Computed values

| Compound | Case | Functional | Remark | Result |
|---|---|---|---|---|
| interstitial Cu at the Σ5 (310)[001] symmetric tilt grain boundary in diamond-cubic Si | most stable site, charge 0, one solute atom per 0.94 nm² | r²SCAN | - | shortest Cu-Si distance from the solute 2.48 Å; Bader charge of the Cu solute 0.08 e; Voronoi volume of the Cu solute 16.9 Å³ |
| amorphous Al$_{2}$O$_{3}$ film surface with an areal OH density of 7.2/nm² | reaction O-H* + MoO2Cl2 → O-MoO2Cl* + HCl at a full inhibitor layer of ethanol (bound by EtOH + OH* → C2H5O* + H2O; 5.4 per nm²), less one molecule per cell,, slab cell with a surface area of 1.11 nm² | r2SCAN+rVV10 | not checked against measurements; one patch of a glass that a learned potential made; the slab has a lower form | transition-state energy (relative to the separated reactants) -0.41 eV; activation barrier (from the adsorbed state) 0.54 eV; reaction energy (from the separated reactants to the adsorbed products) -0.42 eV; reaction energy (from the separated reactants to the separated products) -0.35 eV |
| exit-channel complex of the gas-phase MoOF$_{4}$ + AlH(CH$_{3}$)$_{2}$ → MoH(O)F$_{3}$ + Al(CH$_{3}$)$_{2}$F ligand exchange | total electron spin 0 | ωB97X-D3(BJ) | - | Mo-F distance (bond that the reaction breaks) 4.26 Å; Mo-F Mayer bond order (bond that the reaction breaks) 0.00; Al-H distance (bond that the reaction breaks) 3.13 Å; Al-H Mayer bond order (bond that the reaction breaks) 0.00; Mo-H distance (bond that the reaction forms) 1.66 Å; Mo-H Mayer bond order (bond that the reaction forms) 0.93 |
| amorphous In-Ga-Zn oxide (In:Ga:Zn = 1:3:6) | Ga atom (neighbours O at 1.85, 1.88 and 1.96 Å; H at 1.55 Å; nearest metal Zn at 2.75 Å; 1.55 Å from the defect) at an O vacancy holding two H (charge 0; as two H on metals; the missing O was bonded to 1 Ga and 3 Zn; nearest metals Zn at 2.0 Å, Zn at 2.1 Å, Ga at 2.6 Å, Zn at 2.8 Å and Zn at 3.3 Å) | LAK ΔSCF on r2SCAN geometries | not checked against measurements; a learned potential made the glass | core-level Ga 2p binding-energy shift (relative to its element's mean in the defect-free film) 0.55 eV |
| Si-O scission by HOAc (aqueous, SiO$_{2}$ modeled as the cluster Si(OSiH$_{3}$)F$_{2}$-OSiH$_{3}$) | associative attack at 1 molar etchant, with 3 more water molecules included explicitly | LC-ωPBE-D3(BJ)/SMD//B3LYP-D4 | this method missed its lab check | Gibbs energy of the reactant complex relative to the separated reactants (25 °C) 29.5 kJ/mol; Gibbs energy of the intermediate relative to the separated reactants (adduct, 25 °C) 50.0 kJ/mol; Gibbs energy of the second transition state relative to the separated reactants (Si-O breaks and 2 H transfers, 25 °C) 82.4 kJ/mol; Gibbs energy of the product complex relative to the separated reactants (25 °C) 61.8 kJ/mol |
| Ni(tmeda)Cl2 adsorbed on Al/Ni-terminated NiAl(110) precovered with 6.1 Cl per nm² | 1.64 nm² cell, tmeda: tetramethylethylenediamine | rev-vdW-DF2 | this method missed its lab check on clean surfaces; the search may have missed a lower arrangement of the layer | adsorption energy (negative if bound) -1.84 eV; change in adsorption energy from the clean surface (positive if weaker) -0.22 eV |
| am-SiO$_{2}$ with a surface OH concentration of 4.1 per nm² | C atom (in a molecule with no bond to the surface; bonded to H, 2 C and Ru; one of 4 alike) of intact adsorbed tricarbonyl(1,3-cyclohexadiene)ruthenium, surface coverage 0.69 nm⁻² | r2SCAN ΔSCF on r2SCAN+rVV10 geometries | not checked against measurements; one small patch, and a learned potential made the glass; the surface is metastable, as it has a lower form | core-level C 1s binding-energy shift (relative to C bonded to H, 2 C and Ru in gaseous Ru(chd)(CO)3, 1.43, 1.51 and 2.22 Å from its heavy neighbours) -0.34 eV; initial-state part of the C 1s shift (relative to C bonded to H, 2 C and Ru in gaseous Ru(chd)(CO)3, 1.43, 1.51 and 2.22 Å from its heavy neighbours) 0.30 eV; final-state (screening) part of the C 1s shift (relative to C bonded to H, 2 C and Ru in gaseous Ru(chd)(CO)3, 1.43, 1.51 and 2.22 Å from its heavy neighbours) -0.64 eV |
| gas-phase reaction SiCl(CH3)3 → Si(CH2)(CH3)2 + HCl | - | RPBE//PBE0-D3(BJ) | the same calculation in ωB97M-V missed its lab check on main-group barriers; the saddle lies below the separated products | activation enthalpy at 298 K (one step) 271.1 kJ/mol |